First-principles data

Q: What does r2SCAN+U ΔSCF give for SrAl2S4 (strontium thioaluminate) (P21)?
A: The Stokes shift of divalent europium is 0.19 eV and the E_CBM − E(Eu²⁺ 5d) is 1.10 eV.

Q: What does r2SCAN+U ΔSCF give for LiNaS (P4/nmm)?
A: The Stokes shift of divalent europium is 0.23 eV and the E_CBM − E(Eu²⁺ 5d) is 0.75 eV.

Task: estimate the r2SCAN+U ΔSCF result for inverse perovskite lithium barium fluoride.
Answer: Stokes shift of divalent europium 0.18 eV and E_CBM − E(Eu²⁺ 5d) 0.68 eV

Q: What does r2SCAN+U ΔSCF give for CaKP (Pnma)?
A: The Stokes shift of divalent europium is 0.30 eV.